Computed values

PBEsol gives BNbO4 (space group F-43m) a static dielectric constant of 5.5. r2SCAN predicts that Rb4OBrI (space group I4mm) (at the lattice parameters of K4OBrI) (remark: doubtful) has a static dielectric constant of 6.5. PBEsol gives ordered In0.2Al0.8Sb (space group I-4) (remark: doubtful) a static dielectric constant of 14.3. r2SCAN gives K3AgCl4 (space group Cmmm) a static dielectric constant of 8.7. r2SCAN gives In2P2S2Te5Se (space group P1) (remark: doubtful) a static dielectric constant of 12.5. PBEsol predicts that ordered Mg0.2Zn0.8Te (space group I-4) has a static dielectric constant of 10.7. PBEsol predicts that HfSi2GeO8 (space group Cmm2) has a static dielectric constant of 26.0. PBEsol gives K2BeGeTe4 (space group I-4) (biaxially strained by +3% in the (001) plane) a static dielectric constant of 15.0.